{"formula": "tetragonal Sr₂TiSnO₆", "sg": "No. 87", "xc": "hybrid DFT (HSE06)", "ρ [g cm⁻³]": 5.822, "mean nearest-neighbour distance [Å]": 2.093, "lattice parameter a [Å]": 5.587, "cell parameter along the c axis [Å]": 8.000, "mean separation ⟨d⟩ between titanium and its 6 closest neighbors [Å]": 1.952, "mean separation ⟨d⟩ between tin and its 6 closest neighbors [Å]": 2.045}
{"formula": "tetragonal MgSc₂CSn", "sg": "No. 123", "xc": "SevenNet-0 (machine-learned potential)", "Hill shear modulus [GPa]": 42.81, "Hill Young's modulus E_H [GPa]": 111.8, "second-order elastic constant C11 [GPa]": 176.9, "second-order elastic constant C12 [GPa]": 53.43, "second-order elastic constant C13 [GPa]": 63.87, "second-order elastic constant C33 [GPa]": 150.4}
{"formula": "tetragonal TiNiAl₂", "sg": "No. 123", "xc": "DFT (r2SCAN)", "ρ(300 K) [μΩ-cm]": 13.3}
{"formula": "SrZrP2O8", "sg": "C2/m", "xc": "DFT (r2SCAN)", "effective mass of electrons [mₑ]": 1.93}
{"formula": "trigonal HfFe₂Pd₉", "sg": "No. 164", "xc": "hybrid DFT (HSE06)", "remark": "not the ground state", "magnetic moment per atom [μB per atom]": 0.73}
{"formula": "Sr5CaAg4In2", "sg": "C2/m", "xc": "hybrid DFT (HSE06)", "density of electronic states g(E) within roughly 0.4 eV on either side of the Fermi level [states/eV per atom]": 0.519}
{"formula": "face-centered cubic Au", "case": "-3% uniaxial strain along [001]", "xc": "WC", "density of electronic states g(E) within roughly 0.2 eV on either side of the Fermi level [states/eV per atom]": 0.287, "mean magnitude of the group velocity on the Fermi surface [10⁵ m/s]": 13.31, "ħω_p (directional average) [eV]": 8.876, "free-carrier plasma energy in the ab plane [eV]": 8.902, "unscreened plasma frequency along c [eV]": 8.825, "orientation-averaged ρλ product [10⁻¹⁶ Ω m²]": 8.402, "lab value": "unstrained Au (Fm-3m): plasma energy 9 eV, plasma energy 9 eV (Drude, interband term separate), plasma energy 9.01 eV (unscreened Drude value)"}
{"formula": "rhombohedral CuSiAsS", "sg": "No. 160", "xc": "DFT (PBEsol)", "Hill shear modulus [GPa]": 42.54, "Hill Young's modulus E_H [GPa]": 109.7, "second-order elastic constant C11 [GPa]": 153.2, "second-order elastic constant C12 [GPa]": 63.58, "second-order elastic constant C13 [GPa]": 44.38, "second-order elastic constant C33 [GPa]": 168.0}
{"formula": "hexagonal CsScS₂", "sg": "No. 194", "case": "-4.5% uniaxial strain along [1-100]", "xc": "DFT-LDA", "cell volume per atom [Å³ per atom]": 23.5}
{"formula": "trigonal GaGeP", "sg": "No. 156", "case": "+1.5% shear strain between [0001] and [11-20]", "xc": "PET-OMat-S (machine-learned potential)", "frequency of the lowest Γ-point optical mode (negative values denote imaginary frequencies) [cm^-1]": 60.25}
{"formula": "cubic LiTiRhPb", "sg": "No. 216", "case": "+1% uniaxial strain along [001]", "xc": "DFT (r2SCAN)", "ε(0)": 35.2}
{"formula": "cubic NaSrHgBi", "sg": "No. 216", "xc": "hybrid DFT (HSE06)", "computed lowest direct band-gap energy E_dir [eV]": 0.597}
{"formula": "hexagonal Ti₆PdSn₂", "sg": "No. 189", "xc": "DFT (r2SCAN)", "density of electronic states g(E) within roughly 0.2 eV on either side of the Fermi level [states/eV per atom]": 0.884}
{"formula": "hexagonal Rh₂Ge", "sg": "No. 189", "xc": "optB88-vdW", "remark": "doubtful: it includes the strain energy of another functional's geometry", "E_form [eV/atom]": -0.32}
{"formula": "FeAuNi", "sg": "I4mm", "xc": "DFT (r2SCAN)", "magnetic moment per atom [μB per atom]": 1.26}
{"formula": "tetragonal Ir₃Rh", "sg": "No. 123", "xc": "BEEF-vdW", "computed bandgap energy [eV]": 0.00}
{"formula": "tetragonal ordered Cd₀.₂₅Hg₀.₂₅Zn₀.₅S", "sg": "No. 121", "xc": "PET-OMat-S (machine-learned potential)", "Hill shear modulus [GPa]": 24.14, "Hill Young's modulus E_H [GPa]": 63.76, "second-order elastic constant C11 [GPa]": 77.67, "second-order elastic constant C12 [GPa]": 48.75, "second-order elastic constant C13 [GPa]": 49.67, "second-order elastic constant C33 [GPa]": 81.21}
{"formula": "rhombohedral LuScB₂O₆", "sg": "No. 148", "xc": "mBJ", "computed lowest direct band-gap energy E_dir [eV]": 5.753}
{"formula": "rhombohedral Ba₂CoGa", "sg": "No. 160", "xc": "vdW-DF-cx", "E_form [eV/atom]": -0.07}
{"formula": "monoclinic ordered Pd₅Zn₀.₅Hg₀.₅", "sg": "No. 12", "xc": "hybrid DFT (HSE06)", "E_form [eV/atom]": -0.25}
{"formula": "WRhPt", "sg": "Imm2", "xc": "DFT (PBEsol)", "Poisson's ratio (Voigt–Reuss–Hill average)": 0.286, "longitudinal acoustic velocity (polycrystalline average) [km/s]": 5.387, "transverse elastic wave velocity in the polycrystal [km/s]": 2.949, "Debye temperature from elastic constants [K]": 401.0}
{"formula": "cubic HfFeIrIn", "sg": "No. 216", "xc": "hybrid DFT (HSE06)", "frequency of the lowest Γ-point optical mode (negative values denote imaginary frequencies) [cm^-1]": 164.9}
{"formula": "tetragonal VNi₆Cd", "sg": "No. 123", "xc": "DFT (r2SCAN)", "ρ [g cm⁻³]": 9.202, "mean nearest-neighbour distance [Å]": 2.472, "lattice parameter a [Å]": 3.609, "cell parameter along the c axis [Å]": 7.142, "avg. NN distance at the V site (12 neighbors) [Å]": 2.481}
{"formula": "orthorhombic CaCd₃O₄", "sg": "No. 65", "xc": "DFT (r2SCAN)", "cell volume per atom [Å³ per atom]": 13.2}
{"formula": "CaHgBr2", "sg": "R-3m", "xc": "DFT (PBEsol)", "second-order elastic constant C13 [GPa]": 3.66, "second-order elastic constant C33 [GPa]": 9.01, "second-order elastic constant C44 [GPa]": 2.15, "Poisson's ratio (Voigt–Reuss–Hill average)": 0.269, "longitudinal acoustic velocity (polycrystalline average) [km/s]": 1.731, "transverse elastic wave velocity in the polycrystal [km/s]": 0.973}
{"formula": "rhombohedral HfCoNiSi₃", "sg": "No. 160", "case": "+1% biaxial strain in the (0001) plane, other dimensions held", "xc": "DFT-LDA", "density of electronic states g(E) within roughly 0.2 eV on either side of the Fermi level [states/eV per atom]": 0.364, "E_strain [meV atom⁻¹]": 3.274, "mean biaxial stress (tension positive) [GPa]": 3.808}
{"formula": "Mg3ZnSe4", "sg": "R-3m", "case": "at 10 GPa", "xc": "RS-DDH", "computed lowest direct band-gap energy E_dir [eV]": 2.471}
{"formula": "CsH2N", "sg": "Cm", "xc": "HSE12", "computed bandgap energy [eV]": 3.47}
{"formula": "rhombohedral ZrSn₂N₄", "sg": "No. 160", "xc": "rVV10", "remark": "doubtful: it includes the strain energy of another functional's geometry", "E_form [eV/atom]": -0.33}
{"formula": "Cs3K2AgSb2", "sg": "R-3m", "xc": "DFT (PBEsol)", "E_form [eV/atom]": -0.42}
{"formula": "tetragonal Na₂BaPtO₄", "sg": "No. 119", "xc": "AM05", "density of electronic states g(E) within roughly 0.2 eV on either side of the Fermi level [states/eV per atom]": 1.253}
{"formula": "trigonal ordered GeS₁.₅Te₀.₅", "sg": "No. 156", "xc": "DFT-LDA", "cell volume per atom [Å³ per atom]": 20.3}